Simulation summary

[PBEsol on HSE06 geometries] InGaZnO4 [P2/m], Hf on In's site next to a vacancy of Zn, Ga and Zn ordered in rows, charge 0, spin 1/2, on the In site with 6 O at a mean 2.19 Å, about C1 symmetry, nucleus: O with 1 Hf at 2.00 Å and 2 In at 2.11 Å, 3.06 Å from the atom with the most spin (remark: this charge is never the stable one): ¹⁷O isotropic hyperfine coupling constant = -10.2 MHz, ¹⁷O anisotropic HFCC A_aniso (A∥ = A_iso + 2A_aniso) = -12.6 MHz, ∫(ρ↑ − ρ↓) dV over the atom's Voronoi cell = 0.081 electrons